Calculated properties

- D024 Pd3Zr (P6_3/mmc, #194): HSE06 hybrid DFT mean density of states in a window of roughly ±0.4 eV centred on EF 0.150 states/eV per atom
- In4Cu3Ni5 (P2/m, #10), Ge at the In position (Ge(In)) (next to 3 Cu and 7 Ni), 1 in 8: DFT (PBEsol) mean density of states in a window of roughly ±0.4 eV centred on EF 0.505 states/eV per atom
- Ag3Cu9Ti4 (Pm-3m, #221): r2SCAN meta-GGA mean density of states in a window of roughly ±0.4 eV centred on EF 0.683 states/eV per atom
- Ni3RuV4Zr4 (Amm2, #38), neutral Ru-on-Zr antisite defect (Ru(Zr)) (next to 6 Ni, 1 Ru, 5 V and 4 Zr), 36-atom cell: HISS mean density of states in a window of roughly ±0.4 eV centred on EF 0.636 states/eV per atom
- TaW3S5Se3 (Pm), neutral S vacancy (site 5 of 5), 24-atom cell: r2SCAN+D3(BJ) (remark: doubtful: the average over energy may be far from the value at the Fermi level itself, and can even change the other way) mean density of states in a window of roughly ±0.4 eV centred on EF 0.129 states/eV per atom
- NiZr4C3 (P6_3/mmc, #194): TM mean density of states in a window of roughly ±0.4 eV centred on EF 0.326 states/eV per atom
- Ba2Sr3In5Sn (P-6m2), neutral In-on-Sr antisite (5-fold site), 33-atom cell: vdW-DF3-opt1 mean density of states in a window of roughly ±0.4 eV centred on EF 0.523 states/eV per atom
- V2Se3 (P21/m), Sb substituting for Se (3-fold site), 1 in 18: DFT (PBEsol) mean density of states in a window of roughly ±0.4 eV centred on EF 0.729 states/eV per atom
- TiCoPdGa (F-43m): r2SCAN meta-GGA mean density of states in a window of roughly ±0.4 eV centred on EF 0.357 states/eV per atom, spin polarization P close to the Fermi level 34.58 %, largest on-site spin moment 1.649 Bohr magnetons
- Al5Cu2Ag2Ni (Cm, #8): revTPSS mean density of states in a window of roughly ±0.4 eV centred on EF 0.246 states/eV per atom
- Mo5V3N8 (P-3m1, #164), O at the N position (O(N)) (next to 3 Mo and 3 V), 1 in 16: DFT (PBEsol) mean density of states in a window of roughly ±0.4 eV centred on EF 0.481 states/eV per atom
- TaW (P4/nmm): MS0 mean density of states in a window of roughly ±0.4 eV centred on EF 0.649 states/eV per atom
- Ti5Si3O (P63/mcm), Zr substituting for Ti (8-fold site), 10% Zr: DFT (PBEsol) mean density of states in a window of roughly ±0.4 eV centred on EF 0.556 states/eV per atom
- Al4NiPt3 (P4/mmm, #123), Cu at the Pt position (Cu(Pt)) (14-fold site), 1 in 12: GAM mean density of states in a window of roughly ±0.4 eV centred on EF 0.362 states/eV per atom
- Hf2ZrTaSi2 (Fmm2): r2SCAN meta-GGA mean density of states in a window of roughly ±0.4 eV centred on EF 0.404 states/eV per atom
- VBr2I (Cmcm, #63): mTASK mean density of states in a window of roughly ±0.4 eV centred on EF 0.317 states/eV per atom, spin polarization P close to the Fermi level 99.26 %, largest on-site spin moment 2.237 Bohr magnetons
- Sc4GeN3 (P6_3/mmc, #194), Pb at the Ge position (Pb(Ge)), 1 in 6: r2SCAN meta-GGA mean density of states in a window of roughly ±0.4 eV centred on EF 0.190 states/eV per atom
- Ga3Ni3ZrHf2 (Amm2, #38): MS-B86bl mean density of states in a window of roughly ±0.4 eV centred on EF 0.418 states/eV per atom
- Ga2NiFe4 (R-3m, #166), neutral Ni-on-Fe antisite defect (Ni(Fe)) (next to 7 Fe, 4 Ga and 3 Ni), 28-atom cell: r2SCAN meta-GGA mean density of states in a window of roughly ±0.4 eV centred on EF 0.554 states/eV per atom, spin polarization P close to the Fermi level -31.15 %, cell spin magnetic moment 38.76 Bohr magnetons, largest on-site spin moment 2.779 Bohr magnetons
- Sc4Rh2PdZn (R-3m), neutral Pd-on-Rh antisite, 32-atom cell: DFT (PBEsol) mean density of states in a window of roughly ±0.4 eV centred on EF 0.613 states/eV per atom
- GaPtBa2 (R3m, #160), neutral Pt monovacancy (V(Pt)), 28-atom cell: HISS mean density of states in a window of roughly ±0.4 eV centred on EF 0.779 states/eV per atom
- IrMoTiZr (F-43m, #216): DFT (PBEsol) mean density of states in a window of roughly ±0.4 eV centred on EF 0.748 states/eV per atom
- Pd2B (Pnnm), Ga substituting for Pd, 1 in 16: HISS mean density of states in a window of roughly ±0.4 eV centred on EF 0.176 states/eV per atom
- SnAl3IrY3Ge (P3, #143), neutral C in an interstitial position (C(i)), 27-atom cell: vdW-DF3-opt2 mean density of states in a window of roughly ±0.4 eV centred on EF 0.354 states/eV per atom
- ZnPd4Ca2Ge3 (P-4m2, #115), In at the Pd position (In(Pd)) (site 1 of 3), 1 in 16: r2SCAN meta-GGA mean density of states in a window of roughly ±0.4 eV centred on EF 0.452 states/eV per atom
- W2VCN2 (P-6m2, #187), Mo at the W position (Mo(W)), 1 in 8: DFT (PBEsol) mean density of states in a window of roughly ±0.4 eV centred on EF 0.341 states/eV per atom
- Al3PAs2 (C2/m): DFT-LDA mean density of states in a window of roughly ±0.4 eV centred on EF 0.360 states/eV per atom
- h-Al2Ti, Si at the Al position (Si(Al)) (site 1 of 3), 1 in 24: BLYP mean density of states in a window of roughly ±0.4 eV centred on EF 0.469 states/eV per atom
- Co2Ru3Mo2 (P3m1, #156), Ni at the Co position (Ni(Co)) (site 4 of 4), 8.33% Ni: r2SCAN meta-GGA mean density of states in a window of roughly ±0.4 eV centred on EF 0.936 states/eV per atom, spin polarization P close to the Fermi level -19.34 %, cell spin magnetic moment 19.44 Bohr magnetons, largest on-site spin moment 2.000 Bohr magnetons
- TaHf3N4 (Pmm2, #25): AM05 mean density of states in a window of roughly ±0.4 eV centred on EF 0.310 states/eV per atom
- Al7Cu (Fm-3m, #225), neutral Al monovacancy (V(Al)) (next to 10 Al and 2 Cu), 64-atom cell: SG4 mean density of states in a window of roughly ±0.4 eV centred on EF 0.393 states/eV per atom
- hcp Ag (P6_3/mmc, #194): r2SCAN meta-GGA mean density of states in a window of roughly ±0.4 eV centred on EF 0.281 states/eV per atom